We ran HSE06 on a (100) slab of TaNb<sub>6</sub> (I4/mmm) (8.2 Å film) and found that its near-Fermi-level density of states (DOS, window half-width ≈ 0.2 eV) is 0.680 states/eV per atom. We ran SCAN+rVV10 on Cu<sub>3</sub>Al<sub>4</sub> (R3m) and found that its near-Fermi-level density of states (DOS, window half-width ≈ 0.2 eV) is 0.327 states/eV per atom. When a (11-20) slab of MnMoP<sub>2</sub> (P6<sub>3</sub>/mmc) (4.8 Å film) is calculated with PBEsol, the mean distance to the closest neighbouring atom is 2.278 Å, the extent of the slab's atomic coordinates along the surface normal is 3.476 Å and the smallest interatomic separation is 2.159 Å. When NaLiMgZrSe<sub>4</sub> (P2/m) is calculated with Hartree-Fock, the enthalpy of mixing ΔH<sub>mix</sub> from the P2/m end members Na<sub>2</sub>MgZrSe<sub>4</sub> and Li<sub>2</sub>MgZrSe<sub>4</sub> is 17.84 meV atom⁻¹. When TaCo<sub>2</sub>Ni (I-4m2) is calculated with PBEsol, the magnetic moment is 0.4 μB per atom. We ran rVV10 on Tl substituting for In in InGa2AlP4 (P3m1) (1 in 4) (remark: doubtful: it includes the strain energy of another functional's geometry) and found that its ΔE<sub>sub</sub> is 1.1 eV. When VSn<sub>2</sub>TaTe<sub>8</sub> (P2/m) is calculated with vdW-DF-cx (remark: doubtful: it includes the strain energy of another functional's geometry), the enthalpy of formation is -0.2 eV per atom. When a (10-10) slab of La<sub>6</sub>In<sub>2</sub>Al (P-62m) (21.9 Å film) is calculated with HSE06, the work function φ is 2.6 eV. When a substitutional chromium impurity at the sulfur site in GaS (R-3m) (12.5% Cr) is calculated with optPBE-vdW, the total spin moment m<sub>s</sub> of the cell is 4 Bohr magnetons and the largest single-site spin moment (m<sub>max</sub>) is 3.627 Bohr magnetons. We ran HSE06 on Y<sub>4</sub>N<sub>2</sub>S<sub>2</sub>Se (C2/m) and found that its theoretical largest gap near E<sub>F</sub> is 2.287 eV and its theoretical energy of the lowest unoccupied state relative to the highest occupied state is 2.287 eV. When a film with its surfaces parallel to the (100) planes of Au<sub>2</sub>Cu<sub>8</sub>Ge (about 13 Å thick (on the ordered crystal's own axes)) is calculated with HSE06, the work function φ is 4.7 eV. We ran r2SCAN on a neutral silicon-site vacancy (4-fold site) in La<sub>2</sub>Ir<sub>4</sub>CuSi<sub>3</sub> (P-4m2) (30-atom cell, from the pure elements) and found that its ΔE<sub>f</sub> is 2.3 eV. When ThCuAsO (P4/nmm) is calculated with MACE-MPA-0 (machine-learned potential), the elastic tensor component C<sub>44</sub> is 73.26 GPa, the Poisson's ratio from the Hill-averaged bulk and shear moduli is 0.299, the longitudinal sound speed in the polycrystalline material is 4.638 km/s, the transverse sound velocity v<sub>t</sub> of the polycrystalline aggregate is 2.482 km/s and the elastic Debye temperature θ<sub>D</sub> is 323.6 K. We ran rev-vdW-DF2 on a substitutional zinc impurity at the germanium site in Cu<sub>5</sub>Ge (R32) (1 in 4) and found that its near-Fermi-level density of states (DOS, window half-width ≈ 0.4 eV) is 0.282 states/eV per atom. We ran WC on LaPt (Fm-3m) and found that its near-Fermi-level density of states (DOS, window half-width ≈ 0.2 eV) is 0.525 states/eV per atom and its Fermi-surface average of v<sub>F</sub> is 6.978 10⁵ m/s. When a (10-10) slab of LaPt<sub>4</sub>Zn<sub>2</sub>Al (R-3m) (6.2 Å film) is calculated with r2SCAN, the near-Fermi-level density of states (DOS, window half-width ≈ 0.2 eV) is 0.406 states/eV per atom.